DFT results

Fe1 S4 V2 (space group Pm) / r2SCAN / avg. distance from V to its 8 NNs: 2.477 Å / avg. distance from Fe to its 8 NNs: 2.428 Å
Nb1 Ru6 V2 Zn3 (space group Immm) / r2SCAN / avg. distance from V to its 8 NNs: 2.585 Å